Simulation summary

When Co1 Fe1 Ni5 Pd4 (Cm) (-3% equibiaxial strain in (001)) is calculated with r2SCAN, the magnetic moment is 0.91 μ_B/atom. We ran r2SCAN on Be2 S1 Te3 Zn2 (Pmm2) (under 1 GPa pressure) and found that its effective mass of electrons is 0.36 m₀. When C1 S2 (phase not stated) at ambient pressure is measured, the density is 1.5539 g/cm³ (157.5 K). We ran r²SCAN+rVV10 on C1 S2 (P4₂/mnm) (under 0.5 GPa pressure) and found that its a is 5.094 Å, its c lattice constant is 5.710 Å, its mass density is 1.707 g cm⁻³, its mean distance to the closest neighbouring atom is 1.551 Å, its minimum first-shell distance around C is 1.551 Å and its first-shell C bond distance (max.) is 1.551 Å. When C₈H₆F₃NO (P1̄) (under 3 GPa pressure) is calculated with evGW@r²SCAN, the calculated energy gap is 6.19 eV. We ran MACE-MPA-0+D3(BJ) (machine-learned potential) on Ca2 O8 Sn1 Ti2 (C2/m) and found that its ΔHf is -3.01 eV atom⁻¹. When As3 Ga2 In3 P2 (Imm2) is calculated with r2SCAN, the V/N is 25.0 Å3/atom. We ran HSE06 on Mn2 S3 (R3̄c) (-0.5% equibiaxial strain in (0001)) and found that its magnetic moment is 0.00 μ_B/atom. We ran PBEsol on Mg4Co2NiZn (R-3m) and found that its V/N is 14.1 Å3/atom. When Co2 Cu1 Pd5 (I4/mmm) is calculated with GAM, the magnetic moment is 0.70 μ_B/atom. When half-Heusler HoNiBi is calculated with HSE06, the magnetic moment is 1.25 μ_B/atom. When BeCaO2 (I-42d) (+0.5% biaxial strain in the (001) plane) is calculated with PET-OMat-S (machine-learned potential), the energy difference ΔE with respect to the unstrained lattice is 0.340 meV/atom and the mean in-plane stress (negative in compression) is 1.145 GPa. We ran HLE16 on Mg1 Se3 Te1 Zn3 (P3m1) and found that its direction-averaged hole mass mh (harmonic mean) is 0.458 m₀.